The V_Al-Zn_Al complex in aluminum nitride AlN (charge 0, spin 1, about Cs symmetry, nucleus: N with 3 Al at 1.89 Å, with the most spin) was studied in r²SCAN on HSE06 geometries (remark: the ground state is unsure; may be spin-contaminated; in a test radical the isotropic part was over 25% off the all-electron value), where its isotropic ¹⁴N hyperfine coupling a equals 24.9 MHz and its axial ¹⁴N hyperfine coupling b (A∥ = a + 2b) equals 18.8 MHz.
Within PBEsol on HSE06 geometries, the Liᵢ-Fe_Ga complex in gallium nitride GaN (charge 0, spin 2, about Cs symmetry, nucleus: N with 1 Li at 1.89 Å, 3 Ga at 1.93 to 1.97 Å and 1 Fe at 2.15 Å, 2.15 Å from the atom with the most spin, mean of 2 alike) is found to have an isotropic ¹⁴N hyperfine coupling a of 3.88 MHz, an axial ¹⁴N hyperfine coupling b (A∥ = a + 2b) of 0.82 MHz, a quadrupole coupling eQVzz/h of ¹⁴N of -0.93 MHz and a net spin on the atom (in its Voronoi cell) of 0.076 electrons.
Within r²SCAN on HSE06 geometries, the Si_N-Mg_Si complex in β-Si₃N₄ [P6₃/m, #176] (charge -2, spin 1/2, on the N site with 3 Si at a mean 1.74 Å, about Cs symmetry, nucleus: N with 2 Si at 1.64 to 1.65 Å and 1 Mg at 1.89 Å, 3.68 Å from the atom with the most spin) (remark: in a test radical the isotropic part was over 25% off the all-electron value) is found to have an isotropic ¹⁴N hyperfine coupling a of 5.25 MHz and an axial ¹⁴N hyperfine coupling b (A∥ = a + 2b) of 0.77 MHz.
Ni_B in BN [F4̄3m, #216] (charge +1, spin 1, about Cs symmetry, nucleus: N with 3 B at 1.55 to 1.56 Å and 1 Ni at 1.77 Å, 1.77 Å from the atom with the most spin) was studied in r²SCAN on HSE06 geometries (remark: in a test radical the isotropic part was over 25% off the all-electron value), where its isotropic ¹⁴N hyperfine coupling a equals 1.87 MHz and its axial ¹⁴N hyperfine coupling b (A∥ = a + 2b) equals -1.17 MHz.